Simulation summary

monoclinic NaSb₃F₁₀ (Cm, #8) by HSE06 -> calculated band gap Eg 5.56 eV [observed: NaSb3F10 (phase not stated): band gap = 5.0 eV (approximate)]
monoclinic Bi₃Se₄Br (C2/m, #12) by HSE06 -> calculated lowest direct bandgap 1.60 eV
cubic PdAgCsF₆ (F4̄3m, #216) by the learned potential PET-MAD, at its own relaxed structure and not DFT's -> volume after relaxation with a machine-learning potential only 17.74 A^3/atom, formation energy of the structure optimised solely with a machine-learnt potential -1.874 eV per atom, energy above the convex hull after relaxation with a machine-learned potential alone 21 meV/atom
Li2Cu2O3 (C2/m) by r²SCAN -> calculated band gap Eg 1.23 eV
orthorhombic InCaSrN (Cmcm, #63) by r²SCAN -> net spin moment 0.00 μB/atom
K2NbVS4 (Pmma) by r2SCAN+rVV10 -> weight loss as sulfur in the first decomposition step 4.6 %
cubic PaKCl₆ (F4̄3m, #216) by r2SCAN+rVV10 -> ΔHf -2.22 eV per atom
Hf4CoP (I422) by r²SCAN -> net spin moment 0.00 μB/atom
CsAg3S2 (R-3m) by HSEsol -> net spin moment 0.00 μB/atom
tetragonal VPbO₃ by r²SCAN -> net spin moment 0.00 μB/atom
triclinic Cu₅O₈Se₂Cl₂ (P1̄, #2) by r2SCAN+rVV10 -> largest local moment 0.64 Bohr magnetons, net magnetization 0.00 T, FM stabilisation energy against the most favourable competing order -24 meV per magnetic atom
orthorhombic Mn₂ZnCl₆ (Pnnm, #58) by r2SCAN+U+rVV10 -> net spin moment 0.00 μB/atom
rhombohedral sodium bifluoride (R3̄m, #166) by PBE -> calculated lowest direct bandgap 6.97 eV
Li3Al2H8(BH4) (P21) by DD-RSH-CAM -> calculated band gap Eg 9.20 eV
Li3PdNb2O4 (R-3m) by r²SCAN -> calculated density 5.96 g/cm³, energy relative to competing phases 53 meV/atom, E_coh per atom 5.45 eV per atom, N(EF) 0.05 per eV per atom
LiCrVO3 (C2/m) by r2SCAN+U -> calculated density 4.76 g/cm³, energy relative to competing phases 14 meV/atom
orthorhombic TmNaF₄ (Cmcm, #63) by r²SCAN -> mean atomic volume 12.1 A^3/atom
hexagonal TaTiLuB₆ (P6mm, #183), spin-restricted by r²SCAN -> mean atomic volume 9.4 A^3/atom
hexagonal PbLuLi (P6₃/mmc, #194) by r²SCAN -> calculated band gap Eg 0.00 eV
RbSn3As3 (Pnma) by r2SCAN+rVV10 -> ΔHf -0.33 eV per atom
monoclinic VRa₂O₃F₃ (Cm, #8) by r²SCAN -> calculated density 6.79 g/cm³, energy relative to competing phases 22 meV/atom, E_coh per atom 5.51 eV per atom
tetragonal AlFeTiC (P4/nmm, #129) by r²SCAN -> net spin moment 0.00 μB/atom
orthorhombic AlLiCs₂Sb₂ (Ibam, #72) by PBE -> calculated density 4.18 g/cm³, E_coh per atom 2.50 eV per atom
cubic SnTiMn₂ (Fm3̄m, #225) by r²SCAN -> ΔHf -0.23 eV per atom
chalcostibite CuSbS2 (Pnma) by r2SCAN, on the structure from r2SCANh -> r2SCAN electronic dielectric constant ε∞ 11.64
KBa2VS5 (I4/mcm) by PBE -> net spin moment 0.00 μB/atom
monoclinic nickel subsulfide (P2₁/m, #11) by r²SCAN -> ΔHf -0.28 eV per atom [observed: Ni3S2 (trigonal, R32): formation enthalpy = -203 kJ/mol (298 K)]
monoclinic MnAsO₄·H₂O (C2/c, #15) by r²SCAN -> ΔHf -1.47 eV per atom
cubic PdIrCo₆ (Fm3̄m, #225) by r²SCAN -> mean atomic volume 12.1 A^3/atom
VCuGa (Cmcm), no spin by r²SCAN -> mean atomic volume 13.0 A^3/atom
Y3Ir8B6 (Fmmm) by r²SCAN -> net spin moment 0.00 μB/atom
double perovskite LuBa₂SbO₆ by HSE06 -> calculated lowest direct bandgap 5.50 eV, calculated density 7.59 g/cm³